RuTe2 (100)/BaSe (100) heterojunction by r2SCAN+rVV10 with HSE06 band edges -> valence-band edge of RuTe2 above that of BaSe -0.0162 eV, conduction-band edge of RuTe2 above that of BaSe -1.98 eV
ThP (100)/MgSe (100) stack by r2SCAN+rVV10 -> shortest film–substrate distance 2.83 Å, interfacial dipole -0.264 eV
C2/m BiSe2(100) on P4/nmm SrHCl(001) by r2SCAN+rVV10 with HSE06 band edges -> valence-band edge of BiSe2 above that of SrHCl 0.739 eV, conduction-band edge of BiSe2 above that of SrHCl -3.36 eV
TiRu (100)/α-W (100) stack, lattice match 4 by r2SCAN+rVV10 -> interface separation energy 7.47 J/m2, shortest film–substrate distance 2.77 Å, contact potential difference -0.321 eV
Ti2AlN (0001)/cubic C (111) stack by r2SCAN+rVV10 -> shortest film–substrate distance 2.09 Å
Sr2NI (0001)/hexagonal MoTe2 (0001) heterojunction by r2SCAN+rVV10 with HSE06 band edges -> valence-band edge of Sr2NI above that of MoTe2 -0.925 eV, conduction-band edge of Sr2NI above that of MoTe2 0.666 eV
2D heterostructure MoSe2/Bi2Te3 by r2SCAN+rVV10 -> binding energy between the layers 15.2 meV Å⁻², interfacial distance 3.57 Å, interfacial dipole 0.00496 eV
MgO (100)/hexagonal CdSe (10-10) stack by r2SCAN+rVV10 -> interface separation energy 0.353 J/m2, shortest film–substrate distance 2.33 Å, interfacial dipole -1.14 eV
HfSeS on BiTeCl by HSE06 with r2SCAN's spin-orbit shift -> calculated Eg(BiTeCl) 1.54 eV, calculated Eg(HfSeS) 1.41 eV
PtGe2 (110)/Sb (0001) stack by r2SCAN+rVV10 -> interface separation energy 0.550 J/m2, shortest film–substrate distance 2.72 Å, contact potential difference 0.263 eV
Al4CaZn2 [Cmmm, orthorhombic] by r²SCAN -> E_form -0.20 eV per atom
Pd (110)/CdSnP2 (110) stack by r2SCAN+rVV10 -> shortest film–substrate distance 2.18 Å, interfacial dipole -0.0520 eV
1L PbI2 contacted by Ru (10-10) by r2SCAN+rVV10 (remark: the sheet didn't stay whole) -> unrelaxed work of separation W_sep 1.95 J/m2, vertical separation dz at the interface 2.43 Å, contact work function 4.85 eV, ΔE_vac on adding the sheet -0.0283 eV
GaLa3Ni3 [Cmcm, orthorhombic] by r²SCAN -> E_form -0.40 eV per atom
Pca21 PtGeSe(010) on P4mm PbTiO3(210) by r2SCAN+rVV10 with HSE06 band edges -> valence-band edge of PtGeSe above that of PbTiO3 0.663 eV, conduction-band edge of PtGeSe above that of PbTiO3 -1.30 eV
LaMnSi2 [Cmcm, orthorhombic] by r²SCAN -> D_calc 5.29 g/cc, signed distance to the hull of all other phases (positive above) -2 meV per atom, atomization energy per atom 4.78 eV per atom, density of states at the Fermi level 0.38 per eV per atom